Within HSE06, monoclinic lanthanum tantalate is found to have a theoretical band gap Eg of 5.12 eV.

Rb2CdGeTe4 [I-42m, No. 121] was studied in HSE06, where its theoretical band gap Eg equals 1.41 eV.

Sc2Si2O7 (scandium disilicate) [P21/c, No. 14] was studied in GW (G0W0 from r2SCAN), where its theoretical band gap Eg equals 8.05 eV.

Within r2SCANh, Sr6YAl(BO3)6 [R-3, No. 148] is found to have a theoretical band gap Eg of 6.66 eV.

Within r2SCAN+rVV10, Na6MgO4 [P63mc, No. 186] is found to have a theoretical band gap Eg of 2.84 eV.

CuGa3As2Se2 [P-4m2] was studied in DD-r2SCANH with spin-orbit coupling, where its theoretical band gap Eg equals 0.76 eV.

La3YSc4O12 [Pm, No. 6] was studied in r²SCAN, where its theoretical band gap Eg equals 4.60 eV.

Within HSE06, Ag2Mg2TeO6 [C2/m, No. 12] is found to have a theoretical band gap Eg of 2.67 eV.

RbNa3Hg4 [Pmma, No. 51] was studied in r²SCAN, where its theoretical band gap Eg equals 0.00 eV.

Ga4Te3 [Pnnm] was studied in HSE06, where its theoretical band gap Eg equals 0.60 eV.

NaHgF3 [Pnma, No. 62] was studied in HSE06, where its theoretical band gap Eg equals 2.89 eV.

Within HSE06, Mg6ZrO8 [Fm-3m] is found to have a theoretical band gap Eg of 6.23 eV.